DFT results

- reaction SiH2I2* → SiHI2* + H* on Si-terminated IrSi(011) (axes b < a < c) precovered with 4.4 PF3 per nm², 1.57 nm² cell: optB88-vdW//rev-vdW-DF2 (remark: not checked against measurements; an adsorbed state may be short-lived) reaction energy (each species adsorbed separately) 0.18 eV
- reaction Al(iPr-amd)(CH3)* → Al(CH3)* + iPr-amd* on Al/Cu-terminated θ-CuAl2(101), iPr-amd: N,N'-diisopropylacetamidinate: rev-vdW-DF2 (remark: this method puts whole depositions too far uphill) reaction energy (each species adsorbed separately) 0.39 eV
- CHCHO(ads) → HCO(ads) + CH(ads) on Ir(100): RPBE//rev-vdW-DF2 (remark: not checked against measurements) reaction energy (each species adsorbed separately) -0.60 eV
- BPSG with an atomic ratio B:P:Si = 3:2:14 (modeled as Si₂₈B₆P₄O₇₅), reaction Si-O + HBr → Si-Br + H-O of one molecule with one Si-O bond, mean over 3 typical bonds: r2SCAN on r2SCAN+rVV10 geometries (remark: the same calculation in r2SCAN+rVV10 missed its lab check on reaction energies; the glass is a bond-switching model; at some sites the attacked bond doesn't fully break) reaction energy (from the free gas and the empty glass, negative if favourable) 1.46 eV